{"formula": "InNSn3", "sg": "Pm-3m, No. 221", "xc": "r2SCAN meta-GGA", "mean density of states in a window of roughly ±0.2 eV centred on EF [states/eV per atom]": 0.457}